Simulation summary

Task: estimate the GGA-PBEsol result for In3BN2P2 in Pm, no. 6.
Answer: density of states within about 0.2 eV of the Fermi energy 0.082 states/eV per atom

Q: What does r²SCAN+D3(BJ) give for the copper tin sulfide CuSnS3 in R-3, no. 148 (uniaxial strain ∥ [0001]: -1.5%)?
A: The unit cell dimension a is 6.233 angstrom, the lattice constant c is 18.27 angstrom, the theoretical density is 4.513 g/cm^3, the nearest-neighbor distance averaged over all atoms is 2.257 angstrom, the shortest center-to-vertex distance in the Sn coordination polyhedron is 2.557 angstrom and the longest Sn bond length in the first coordination shell is 2.562 angstrom.

Task: estimate the GGA-PBEsol result for ZrNbRu intermetallic in I4mm, no. 107.
Answer: Debye temperature from elastic constants 391.0 K

Q: What does PET-MAD-S 1.6 (machine-learned potential) give for TiTaAgAl intermetallic in Pmmm, no. 47?
A: The ΔHf is -0.09 eV atom⁻¹.

Q: What does LDA give for PtCu3 intermetallic in C2/m, no. 12?
A: The cell volume per atom is 12.0 Å³ per atom.

Task: estimate the HISS+SOC result for SnCd2ZnO4 in Imma.
Answer: computed lowest direct bandgap 1.714 eV

Task: estimate the PET-MAD-S 1.6 (machine-learned potential) result for the magnesium cadmium zinc selenide Mg2Cd2ZnSe5 in I-4m2, no. 119 (remark: without LO-TO splitting).
Answer: highest optical phonon frequency at Γ 328 cm-1

Q: What does PET-MAD-S 1.6 (machine-learned potential) give for the lanthanum germanide La3Ge in Pm-3m, no. 221 (remark: without LO-TO splitting)?
A: The highest optical phonon frequency at Γ is 99 cm-1.